Computed values

Compound, Symmetry, Case, Functional, Remark, Result
Pt2AuZn3, P4/mmm, "(110) surface, 8.0 Å film", BEEF-vdW, -, electron work function 4.9 eV
HgCdSSe, Pmn2_1, "(100) surface plane, 8.5 Å slab", PET-OMAD-S (machine-learned potential), -, γ_surf 0.2 J m-2
NbCrN, P4/nmm, "neutral N-on-Cr antisite, 24-atom cell", OFR2, -, density of states within about 0.4 eV of the Fermi energy 0.459 states/eV per atom
Ba3Au3In6SiGe2, Fmm2, -, PET-OMat-S (machine-learned potential), -, "arithmetic mean of the Voigt and Reuss shear moduli 23.85 GPa; Hill Young's modulus EH 61.51 GPa; highest Γ-point phonon frequency of the simulation cell 261.9 cm⁻¹; energy of mixing ΔE_mix (reference states: BaAuIn2Ge and BaAuIn2Si, both in space group I4mm) 0.488 meV atom⁻¹; ν (Hill average) 0.289; vL (polycrystal) 3.212 km/s"
Ca3N, P6_3/mcm, "C-on-N substitution (C_{N}), substitution level 1/6", MACE-MPA-0 (machine-learned potential), -, substitution energy E_sub 3.2 eV
SnLa5Te4, I4/m, -, r2SCAN, -, formation energy per atom -1.7 eV atom⁻¹
ZnLa2Ca, P4mm, "(110) surface plane, 10.3 Å slab", r2SCAN, -, density of states within about 0.2 eV of the Fermi energy 1.102 states/eV per atom
MoNb, P4/nmm, "(100) surface plane, 9.0 Å slab", rVV10, doubtful: it includes the strain energy of another functional's geometry, γ_surf 2.7 J m-2